Sn2GeN4 (Fd-3m)
functional: r2SCAN meta-GGA
magnetic moment: 0.00 μB per atom

Mg2CrTa2O8 (P-1)
functional: r2SCAN+U
magnetic moment: 0.00 μB per atom

Ni₂TaBO₆ (#62)
functional: r2SCAN+U
magnetic moment: 0.00 μB per atom

SnBi₃Sb₆ (#166)
functional: r2SCAN+rVV10
magnetic moment: 0.00 μB per atom